Computed values

* half-Heusler CoZrSb [F4̄3m]: r2SCAN with the gap of HSE06, with independent particles thin-film extinction coefficient (k) at λ = 365 nm 3.17, refractive index n of the film at 365 nm 4.90
* Co5Pt [Cmmm]: DFT (r2SCAN) volume per atom 11.7 Å3/atom
* AgRh2Ir3Sb4Te2Se6 [P3]: r2SCAN+rVV10, with independent particles thin-film extinction coefficient (k) at λ = 365 nm 2.38, refractive index n of the film at 365 nm 3.47
* tetragonal SrBa₄O₄ (100) [I4/m]: DFT (r2SCAN) work function 2.51 eV
* tetragonal ReTa₂B₂ [P4/mbm]: Meep, on r2SCAN contrast for dense lines and spaces on the mask 94.9 %, two-pitch best-focus delta of the mask 6.2 nm
* monoclinic NbBiNa₂O₆ (102̄) [P2₁/c]: DFT (r2SCAN) γ_surf 0.91 J/m2
* monoclinic Th₃PoO₈ [Cm]: DFT (r2SCAN) total magnetic moment per atom 0.00 μB per atom
* monoclinic ZnMg₁₁La [C2/m]: DFT (r2SCAN) B0 42 GPa
* tetragonal InAc₅Te₄ [I4/m], spin-orbit: if heavy: the Boltzmann equation for a metal (on r2SCAN's electron-phonon coupling, with PBEsol's spin-orbit correction) resistivity due to phonon scattering at 300 K, calculated with the r2SCAN functional and any correction for spin-orbit interaction 42.80 μΩ·cm, electrical resistivity due to phonon scattering at 300 K in the direction of highest conductivity (r²SCAN plus any spin-orbit coupling correction) 36.50 μΩ·cm, resistivity along the most resistive direction divided by that along the least resistive (r²SCAN, any spin-orbit correction included) 1.28, electron λ_mfp (300 K, r2SCAN, any SOC correction applied) 7.7 nm, τ_Drude(300 K) 12.8 fs, electrical resistivity of a square nanowire 8 nm wide at 300 K (r2SCAN, with any SOC correction) 58.1 μΩ·cm
* orthorhombic Pd₂B [Pbcn]: DFT (r2SCAN) formation energy with respect to competing phases 9 meV atom⁻¹, density of states at the Fermi energy 0.26 per eV per atom
* triclinic Ga₂GeO₅ [P1̄]: hybrid DFT (HSE06) computed smallest direct band-gap energy Eg,dir 4.70 eV
* monoclinic GaRa₃N₃ [P2₁/c]: DFT (r2SCAN) lattice thermal conductivity κa at 300 K from r2SCAN BTE calculations 0.84 W m⁻¹ K⁻¹, κL along b at 300 K (r2SCAN, phonon BTE) 1.26 W m⁻¹ K⁻¹, lattice thermal conductivity along the c axis at 300 K (BTE, r2SCAN) 1.26 W m⁻¹ K⁻¹, cutoff MFP giving half of the total lattice thermal conductivity at 300 K by the BTE with the r2SCAN meta-GGA 16.0 nm, isotropic average of the lattice thermal conductivity tensor at 300 K without isotopic disorder (phonon Boltzmann equation, r2SCAN meta-GGA) 1.13 W m⁻¹ K⁻¹, proportion of heat-carrying phonon scattering due to four-phonon interactions in an r2SCAN BTE calculation at 300 K 6.3 %
* tetragonal CaNaN₄ [P4/mmm]: DFT-PBEsol total magnetic moment per atom 0.00 μB per atom
* CaScAu2 [Fm-3m]: DFT (r2SCAN) electrical resistivity of a square nanowire 8 nm wide at 300 K (r2SCAN) 23.9 μΩ·cm
* AuGaO2 [R-3m], temperature: 300: DFT (r2SCAN) lattice thermal conductivity along the most conductive direction at 300 K (BTE, r2SCAN) 27.95 W m⁻¹ K⁻¹, isotropic average of the lattice thermal conductivity tensor at 300 K without isotopic disorder (phonon Boltzmann equation, r2SCAN meta-GGA) 22.83 W m⁻¹ K⁻¹, proportion of heat-carrying phonon scattering due to four-phonon interactions in an r2SCAN BTE calculation at 300 K 13.6 %, cutoff MFP giving half of the total lattice thermal conductivity at 300 K by the BTE with the r2SCAN meta-GGA 60.2 nm, lattice thermal conductivity κa at 300 K from r2SCAN BTE calculations 20.09 W m⁻¹ K⁻¹, κL along b at 300 K (r2SCAN, phonon BTE) 20.09 W m⁻¹ K⁻¹
* Mg2Ge3O8 [P63mc]: DFT (r2SCAN) shear modulus of elasticity 79 GPa, Young's modulus 204 GPa
* Cu2ZnSnO4 [C2/m], (111) surface: DFT (r2SCAN) γ_surf 0.78 J/m2
* monoclinic AlK₅O₄ [P2₁/c]: hybrid DFT (HSE06) computed smallest direct band-gap energy Eg,dir 3.73 eV
* Rb2LiTaO4 [Pca21]: r2SCANh computed smallest direct band-gap energy Eg,dir 5.65 eV, ρ_calc 5.00 g/cm^3
* orthorhombic HfSrO₃ (001) [Pnma]: DFT (r2SCAN) γ_surf 1.43 J/m2
* hexagonal V₃Nb₂Ge [P6₃/mmc]: DFT (r2SCAN) ρ_calc 7.60 g/cm^3, formation energy with respect to competing phases 21 meV atom⁻¹, crystal binding energy relative to isolated atoms 5.41 eV per atom, density of states at the Fermi energy 0.95 per eV per atom
* hexagonal BeOs [P6̄m2]: DFT (r2SCAN) heat of formation 0.03 eV per atom
* AlB2-type YSi₂ (213̄0): DFT (r2SCAN) work function 4.05 eV [observed: YSi2 (phase not stated): work function 3.48 eV (thermionic emission)]
* Na4MgN [P4/nmm]: DFT (r2SCAN) ρ_calc 1.47 g/cm^3, formation energy with respect to competing phases 111 meV atom⁻¹, crystal binding energy relative to isolated atoms 1.96 eV per atom, density of states at the Fermi energy 0.22 per eV per atom
* orthorhombic ZrLu₂O₅ [Cmcm]: r2SCAN0, of the electrons alone, at long wavelengths optical anisotropy Δn 0.053, refraction index 1.835
* MgAl2GeN4 [Pmn21]: r2SCAN, for one domain at 0 K abs(d33) 5.1 pC/N
* rhombohedral Ca₂BN₂ [R3̄m]: DFT-PBEsol total magnetic moment per atom 0.00 μB per atom
* orthorhombic La₃Ca₂GeAs₂N (100) [Cmcm]: DFT (r2SCAN) work function 3.77 eV
* Mn2HF3 [P42/m]: hybrid DFT (HSE06) HSE06 Raman shift of the most intense line 1088 cm⁻¹, HSE06-calculated scattering efficiency S of the strongest Raman band above 50 cm⁻¹ 53.2 10⁻⁹ per cm and steradian, total Raman scattering efficiency above 50 cm⁻¹ (HSE06, LO modes excluded) 105.0 10⁻⁹ per cm and steradian, fraction of the total integrated Raman intensity in the strongest peak (HSE06) 51 %, HSE06 maximum zone-center phonon frequency without the non-analytical term correction 1324 cm⁻¹
* cubic Ga₃Sc₂La₃O₁₂ [Ia3̄d], temperature: 300: Boltzmann equation in PET-MAD, on a structure that the potential relaxed and DFT didn't off-diagonal share of the lattice thermal conductivity at 300 K in an MLIP-based BTE calculation 11.39 %, MLIP-BTE ratio of four-phonon to total scattering for heat-conducting modes at T = 300 K 1.9 %, phonon MFP at 50% of cumulative κL at 300 K from the Boltzmann transport equation with an MLIP 118.7 nm, κph(300 K) along a from Boltzmann transport with a machine-learned force field 6.72 W m⁻¹ K⁻¹, b-axis lattice thermal conductivity at 300 K (machine-learned interatomic potential, phonon BTE) 6.72 W m⁻¹ K⁻¹, c-axis lattice thermal conductivity at 300 K from the Boltzmann transport equation with a machine-learned potential 6.72 W m⁻¹ K⁻¹
* GaAlF6 [R-3], (01-12) surface: DFT (r2SCAN) γ_surf 0.96 J/m2
* orthorhombic LiK₂AsO₄ [Pbca], temperature: 300: Boltzmann equation in PET-MAD, on a structure that the potential relaxed and DFT didn't average lattice thermal conductivity at 300 K from the Boltzmann transport equation with a machine-learned potential 0.67 W m⁻¹ K⁻¹, lattice thermal conductivity along the most conductive direction at 300 K from the Boltzmann transport equation with a machine-learned potential 0.69 W m⁻¹ K⁻¹, min. principal κL (300 K, BTE, MLIP) 0.65 W m⁻¹ K⁻¹, ratio of largest to smallest principal lattice thermal conductivity at 300 K from the phonon Boltzmann equation with a machine-learnt potential 1.05, MLIP-BTE average κ_lat at 300 K with no isotope scattering 0.68 W m⁻¹ K⁻¹, average phonon linewidth-to-frequency ratio at 300 K from the Boltzmann transport equation with a machine-learned interatomic potential 7.70 %